Simulation summary

## Zn2GeO4 [R-3], -3% uniaxial strain along [0001]
B3LYP results
lowest zone-center optical phonon frequency (negative if imaginary): 69.86 1/cm

## C15 ScAl2 [Fd-3m]
MACE-MPA-0 (machine-learned potential) results
lowest zone-center optical phonon frequency (negative if imaginary): 156.1 1/cm

## Bi3CuSiSe7 [P6_3]
PET-MAD-S 1.6+D3(BJ) (machine-learned potential) results
lowest zone-center optical phonon frequency (negative if imaginary): 22.53 1/cm

## AlGaTe2 [Cm]
SevenNet-l3i5+D3(BJ) (machine-learned potential) results
lowest zone-center optical phonon frequency (negative if imaginary): 34.77 1/cm

## AlFeNi2C [P4/mmm]
PET-OMat-S (machine-learned potential) results
lowest zone-center optical phonon frequency (negative if imaginary): 118.2 1/cm

## C10H14O4Pt [P-1]
rVV10 results
lowest zone-center optical phonon frequency (negative if imaginary): 60.52 1/cm

## TiS [P6_3/mmc]
DFT (PBEsol) results
lowest zone-center optical phonon frequency (negative if imaginary): 255.8 1/cm

## Ir2Ni2GeSi [P4mm]
r2SCAN meta-GGA results
lowest zone-center optical phonon frequency (negative if imaginary): 72.97 1/cm

## Rb2CuNiCl6 [P-3m1]
MACE-MPA-0 (machine-learned potential) results
lowest zone-center optical phonon frequency (negative if imaginary): -35.51 1/cm

## Sc4STe5 [C2/m]
MACE-MPA-0 (machine-learned potential) results
lowest zone-center optical phonon frequency (negative if imaginary): 52.38 1/cm

## Sc5Sb4Te [Immm]
MACE-MPA-0 (machine-learned potential) results
lowest zone-center optical phonon frequency (negative if imaginary): 59.06 1/cm

## FeCo6Ga3 [P2_1/m]
DFT (PBEsol) results
lowest zone-center optical phonon frequency (negative if imaginary): 100.6 1/cm

## Fr2AsOF5 [I4mm]
DFT (PBEsol) results
remark: doubtful: the cell isn't fully relaxed
lowest zone-center optical phonon frequency (negative if imaginary): 43.94 1/cm
⟨ε∞⟩: 2.298
isotropically averaged refractive index n(λ → ∞): 1.516
linear birefringence (e-ray index minus o-ray index): 0.002

## LuSb2O4Cl [P4/mmm]
DFT (PBEsol) results
lowest zone-center optical phonon frequency (negative if imaginary): 75.10 1/cm

## Mo2Co5NiAl4 [I4/mmm]
EAM (force field) results
remark: doubtful: it relaxed to a cell whose proportions differ from the given one's by over 8%
lowest zone-center optical phonon frequency (negative if imaginary): 92.16 1/cm

## Ti6C5N [C2/m]
SevenNet-0 (machine-learned potential) results
lowest zone-center optical phonon frequency (negative if imaginary): 130.8 1/cm

## LaCuOTe [P4/nmm]
r2SCAN+D4 results
lowest zone-center optical phonon frequency (negative if imaginary): 21.44 1/cm
⟨ε∞⟩: 8.023
isotropically averaged refractive index n(λ → ∞): 2.833

## MnFe5Cd4 [P4/mmm]
DFT-LDA results
lowest zone-center optical phonon frequency (negative if imaginary): 50.37 1/cm

## ScV2 [P6/mmm], (0001)-plane biaxial strain: +3%
DFT (PBEsol) results
lowest zone-center optical phonon frequency (negative if imaginary): 86.68 1/cm

## CaAuZn3 [I4mm]
r2SCAN meta-GGA results
lowest zone-center optical phonon frequency (negative if imaginary): 70.69 1/cm

## V4Rh4As3P [Pm]
PET-OMat-S (machine-learned potential) results
lowest zone-center optical phonon frequency (negative if imaginary): 91.27 1/cm

## Rb2TeO4 [I4/mmm]
r2SCAN meta-GGA results
lowest zone-center optical phonon frequency (negative if imaginary): 99.19 1/cm

## CsHSe [P2_1/m]
PBEsol+D4 results
lowest zone-center optical phonon frequency (negative if imaginary): 17.00 1/cm
⟨ε∞⟩: 3.294
isotropically averaged refractive index n(λ → ∞): 1.815

## C8H8Fe2N8O4S2 [P-1]
rVV10 results
remark: doubtful: a label or description may not fit the structure that was computed
lowest zone-center optical phonon frequency (negative if imaginary): 24.00 1/cm

## gray Se, uniaxial strain ∥ [11-20]: +3%
MACE-MPA-0+D3(BJ) (machine-learned potential) results
lowest zone-center optical phonon frequency (negative if imaginary): 82.05 1/cm

## Ni2AuAgPb4 [P2/m]
HSE06 hybrid DFT results
lowest zone-center optical phonon frequency (negative if imaginary): 36.44 1/cm

## K3RhClF5 [Cm]
DFT (PBEsol) results
lowest zone-center optical phonon frequency (negative if imaginary): -51.80 1/cm
⟨ε∞⟩: 2.176
isotropically averaged refractive index n(λ → ∞): 1.475

## As2S2Se [Immm]
DFT-LDA results
lowest zone-center optical phonon frequency (negative if imaginary): -151.7 1/cm

## Co6Pd5Ni [Immm]
EAM (force field) results
remark: doubtful: it relaxed to a cell whose proportions differ from the given one's by over 8%
lowest zone-center optical phonon frequency (negative if imaginary): 90.90 1/cm

## Sr5PbS6 [P-31m]
DFT (PBEsol) results
lowest zone-center optical phonon frequency (negative if imaginary): 45.93 1/cm
⟨ε∞⟩: 5.742
isotropically averaged refractive index n(λ → ∞): 2.396
linear birefringence (e-ray index minus o-ray index): 0.071

## Zr2V2Si3 [C2/m]
PET-OMAD-S (machine-learned potential) results
lowest zone-center optical phonon frequency (negative if imaginary): 115.0 1/cm

## ZnCd3SeTe3 [R3m]
PET-OMAD-S (machine-learned potential) results
lowest zone-center optical phonon frequency (negative if imaginary): 24.48 1/cm